Simulation summary

## amorphous Al₂O₃ with 7.2 OH/nm², reaction O-H* + ZnEt2 → O-ZnEt* + C2H6 (ZnEt2 = diethylzinc) at a full inhibitor layer of (dimethylamino)trimethylsilane (bound by SiMe3(NMe2) + H* → SiC3H9* + C2H7N; 2.7 per nm²), 1.11 nm² surface unit cell, gas-phase pressure of 10 Pa
transition-state theory on r2SCAN+rVV10 results
remark: not checked against measurements; one patch of a glass that a learned potential made; the slab has a lower form; with estimated vibrations
log10 of the net rate per site in s⁻¹, ignoring competing reactions (150 °C): 0.1
log10 of the net rate per site in s⁻¹, ignoring competing reactions (250 °C): -0.1
log10 of the net rate per site in s⁻¹, ignoring competing reactions (350 °C): -0.2

## clean molybdenum (110) surface, reaction Si(NCO)4 → Si(NCO)3* + NCO* at a full inhibitor layer of aniline (bound by aniline → C6H6N* + ½ H2; 2.6 per nm²), less one molecule per cell,, 1.54 nm² surface unit cell, gas-phase pressure of 10 Pa
transition-state theory on rev-vdW-DF2//r2SCAN+rVV10 results
remark: not checked against measurements; the product can fall back, so it assumes a further step that takes 1 s; with estimated vibrations
log10 of the net rate per site in s⁻¹, ignoring competing reactions (150 °C): 2.7
log10 of the net rate per site in s⁻¹, ignoring competing reactions (250 °C): 2.2
log10 of the net rate per site in s⁻¹, ignoring competing reactions (350 °C): 1.8

## Si(110), with one H on each top Si atom, HfCl4 adsorbed, 1.25 nm² cell, gas at 10 Pa
transition-state theory on rev-vdW-DF2//r2SCAN+rVV10 results
remark: not checked against measurements
log10 of the equilibrium fractional coverage by the intact molecule, ignoring reactions (250 °C): -9.6

## clean ruthenium (0001) surface, reaction [C6H6N]* + HfCp2Me2 → Me* + [C6H6N]Hf(C5H5)2Me* (HfCp2Me2 = bis(cyclopentadienyl)dimethylhafnium) at a full inhibitor layer of aniline (bound by aniline → C6H6N* + ½ H2; 1.9 per nm²), 1.57 nm² surface unit cell, gas-phase pressure of 10 Pa
transition-state theory on r2SCAN+rVV10 results
remark: not checked against measurements; from a constrained structure, not a true saddle; the product can fall back, so it assumes a further step that takes 1 s; with estimated vibrations
log10 of the net rate per site in s⁻¹, ignoring competing reactions (150 °C): 4.0
log10 of the net rate per site in s⁻¹, ignoring competing reactions (250 °C): 1.0
log10 of the net rate per site in s⁻¹, ignoring competing reactions (350 °C): -1.5

## clean copper (111) surface, reaction Ru(EtCp)2 → C14H17Ru* + H* (by C-H scission; Ru(EtCp)2 = bis(ethylcyclopentadienyl)ruthenium) at a full inhibitor layer of p-toluidine (bound by toluidine → C7H8N* + ½ H2; 4.0 per nm²), 1.48 nm² surface unit cell, gas-phase pressure of 10 Pa
transition-state theory on rev-vdW-DF2//r2SCAN+rVV10 results
remark: not checked against measurements; with estimated vibrations
Arrhenius activation energy of the reaction from the adsorbed state (250 °C): 2.49 eV
log10 of the rate constant of the reaction from the adsorbed state in s⁻¹ (250 °C): -10.1
log10 of the reverse rate constant in s⁻¹ (250 °C): 7.6
log10 of the reaction probability per collision (250 °C): -24.0

## amorphous Si3N4 with 4.3 NH2 and 4.3 NH per nm², carrying the product of N-H* + Ru(dmpd)2 → N-Ru(dmpd)* + Hdmpd, H2 adsorbed, 1.16 nm² cell, gas at 10 Pa
transition-state theory on optB88-vdW//r2SCAN+rVV10 results
remark: not checked against measurements; one patch of a glass that a learned potential made; the precursor's own reaction is doubtful; the slab has a lower form
log10 of the equilibrium fractional coverage by the intact molecule, ignoring reactions (250 °C): -10.7

## methylated a-SiO₂ representing SiOCH, with surface densities of 2.8 nm⁻² for Si-CH₃ and 1.4 nm⁻² for OH, reaction O-[C3H9Si]* + Al(iBu)3 → O-Al(iBu)2* + [C3H9Si]iBu (Al(iBu)3 = triisobutylaluminium) at a full inhibitor layer of (dimethylamino)trimethylsilane (bound by SiMe3(NMe2) + H* → SiC3H9* + C2H7N; 0.7 per nm²), 1.45 nm² surface unit cell, gas-phase pressure of 10 Pa
transition-state theory on rev-vdW-DF2//r2SCAN+rVV10 results
remark: not checked against measurements; one patch of a glass that a learned potential made; the slab may have a lower form; with estimated vibrations
log10 of the net rate per site in s⁻¹, ignoring competing reactions (150 °C): -18.1
log10 of the net rate per site in s⁻¹, ignoring competing reactions (250 °C): -15.4
log10 of the net rate per site in s⁻¹, ignoring competing reactions (350 °C): -13.5

## TiN(111) fully covered by NH groups sitting where the next N atoms would be, reaction N-H* + HfCp(NMe2)3 → N-Hf(NMe2)3* + CpH (HfCp(NMe2)3 = (cyclopentadienyl)tris(dimethylamido)hafnium), 0.93 nm² surface unit cell, gas-phase pressure of 10 Pa
transition-state theory on optB88-vdW//r2SCAN+rVV10 results
remark: r2SCAN+rVV10 missed its lab check on sticking probabilities; crowded by its periodic images; with estimated vibrations
log10 of the rate constant of the reaction from the adsorbed state in s⁻¹ (250 °C): -10.6

## wurtzite CoO(0001) with 5.7 bridging OH per nm² (a model of cobalt's native oxide), bis(ethylcyclopentadienyl)ruthenium adsorbed on a full inhibitor layer of 3-hexyne (bound by hexyne + H* → C6H11*; 2.8 per nm²), 1.40 nm² cell
transition-state theory on HSE06-D3(BJ)//r2SCAN+rVV10 results
remark: not checked against measurements; with estimated vibrations
log10 of the rate constant of molecular desorption in s⁻¹ (150 °C): 11.8

## Cu₂O(100) with 5.6 bridging OH per 100 Å² (model for the native oxide on copper), reaction HfCl4 → HfCl3* + Cl* at a full inhibitor layer of bis(dimethylamino)dimethylsilane (bound by SiMe2(NMe2)2 + H* → SiC4H12N* + C2H7N; 1.4 per nm²), less one molecule per cell,, slab cell with a surface area of 1.43 nm²
r2SCAN+rVV10 results
remark: not checked against measurements; in the adsorbed product the ligand only bridges to the surface
reaction energy (from the separated reactants to the adsorbed products): -1.89 eV

## amorphous HfO₂ with 6.7 OH/nm², HfCl4 adsorbed on a full inhibitor layer of 1,3-dimethylimidazol-2-ylidene (bound by IMe + H* → C5H9N2*; 0.8 per nm²), slab cell with a surface area of 1.19 nm²
rev-vdW-DF2//r2SCAN+rVV10 results
remark: not checked against measurements; one patch of a glass that a learned potential made
molecular adsorption energy (negative if bound): -2.82 eV

## distorted cubic TaN(100), bare, trimethoxy(propyl)silane adsorbed, slab cell with a surface area of 1.54 nm²
transition-state theory on r2SCAN+rVV10 results
remark: not checked against measurements; a structure isn't fully relaxed; the ideal slab's distortion is peculiar to this cell
Arrhenius activation energy of molecular desorption (250 °C): 3.17 eV
log10 of the prefactor of molecular desorption in s⁻¹ (250 °C): 21.8
log10 of the rate constant of molecular desorption in s⁻¹ (150 °C): -16.0
log10 of the rate constant of molecular desorption in s⁻¹ (250 °C): -8.7
log10 of the rate constant of molecular desorption in s⁻¹ (350 °C): -3.8
log10 of the rate constant of molecular desorption in s⁻¹ (450 °C): -0.3

## clean (110) surface of NiAl, reaction [C4H9S]* + Hf(NMe2)4 → NMe2* + [C4H9S]Hf(NMe2)3 (Hf(NMe2)4 = tetrakis(dimethylamido)hafnium) at a full inhibitor layer of butanethiol (bound by BuSH → C4H9S* + ½ H2; 6.5 per nm²), less one molecule per cell,, 0.92 nm² surface unit cell, gas-phase pressure of 10 Pa
transition-state theory on r2SCAN+rVV10 results
remark: not checked against measurements; a lower path may exist; a surface atom is drawn up, over an unknown barrier; an inhibitor lifts off the surface, over an unknown barrier; from a constrained structure, not a true saddle; the final products' energy is unknown; the reference layer relaxed to a lower form; with estimated vibrations
log10 of the net rate per site in s⁻¹, ignoring competing reactions (150 °C): -40.2
log10 of the net rate per site in s⁻¹, ignoring competing reactions (250 °C): -33.8
log10 of the net rate per site in s⁻¹, ignoring competing reactions (350 °C): -29.4

## clean platinum (111) surface, reaction Ru(dmpd)2 → Ru(dmpd)* + dmpd* (Ru(dmpd)2 = bis(2,4-dimethylpentadienyl)ruthenium), 1.07 nm² surface unit cell, gas-phase pressure of 10 Pa
transition-state theory on rev-vdW-DF2//r2SCAN+rVV10 results
remark: this method missed its lab check on sticking probabilities; a higher saddle may lie on the way; an unconfirmed saddle; its electronic state is in doubt; the adsorbed molecule has a nearly broken bond; with estimated vibrations
log10 of the rate constant of the reaction from the adsorbed state in s⁻¹ (250 °C): -0.8

## a-MoO₃ with 4.1 OH/nm² (Mo native oxide model), reaction O-H* + Hf(NMe2)4 → O-Hf(NMe2)3* + HNMe2 (Hf(NMe2)4 = tetrakis(dimethylamido)hafnium) at a full inhibitor layer of 3-hexyne (bound by hexyne + H* → C6H11*; 2.7 per nm²), 1.46 nm² surface unit cell, gas-phase pressure of 10 Pa
transition-state theory on r2SCAN+rVV10 results
remark: not checked against measurements; a lower path may exist; from a constrained structure, not a true saddle; one patch of a glass that a learned potential made; the true top may be higher; with estimated vibrations
log10 of the prefactor of the reaction from the adsorbed state in s⁻¹ (250 °C): 11.8

## clean tungsten (110) surface, reaction MoCl5 → MoCl4* + Cl* at a full inhibitor layer of octylphosphonic acid (bound by OctPO3H2 → PC8H18O3* + ½ H2; 5.4 per nm²), slab cell with a surface area of 1.48 nm²
r2SCAN+rVV10 results
remark: not checked against measurements; an inhibitor lifts off the surface, over an unknown barrier; from a constrained structure, not a true saddle; includes a rearrangement of the surface; the adsorbed precursor is ionized, so this holds only at about one per cell; the inhibitors move aside, over an unknown barrier; the top may be a constrained point on the way into the layer
activation barrier (from the adsorbed state): 2.19 eV